[LDA] MgInAlO₄ [Cm, #8], cadmium substitutional on aluminum (4-fold site), 1 in every 4 substituted (remark: doubtful: it includes the strain energy of another functional's geometry): energy of substitution = 5.7 eV
[BEEF-vdW] Sc₂NiAs [Amm2, #38]: N(E) within ~0.2 eV of E_F = 0.689 states/eV per atom, Fermi velocity averaged over the Fermi surface = 2.528 10⁵ m/s
[HSE12s] 16H polytype of CdI₂ [P6₃mc, #186], freestanding sheet, 1-layer-thick film: valence band maximum below the vacuum level = 7.1 eV
[PBEsol] Rb4Au2SbBi [Amm2], neutral Sb vacancy, 32-atom cell (remark: doubtful: the moment doesn't fit the electron count, so bands are partly filled on this k-mesh): total spin magnetic moment of the cell = 0.708 Bohr magnetons, largest atomic spin magnetic moment = 0.024 Bohr magnetons